When Cu₂ZnSnSe₂S₂ [Fmm2] is calculated with HSE06, the calculated band gap is 0.91 eV.

We ran r²SCAN on Rb2WO2F4 [P21/m] and found that its calculated band gap is 4.58 eV.

When In₂Al₃As₅ [C2] is calculated with r²SCANh, the calculated band gap is 2.05 eV.

When CdTe [Pa-3] is calculated with HSE06, the calculated band gap is 0.87 eV. Experimentally, CdTe (F-43m) has a band gap of 1.44 eV (298 K).

We ran HSE06 on BaRu2O8 [Fddd] and found that its calculated band gap is 1.35 eV.

We ran r²SCAN+U on BiFeO₃ [Cm] and found that its calculated band gap is 2.57 eV.

We ran HSE06 on ZnGa₃ON₃ [R3m] and found that its calculated band gap is 2.47 eV.

When Zr2OsPtSb2 [P21/m] is calculated with r²SCAN, the calculated band gap is 0.00 eV.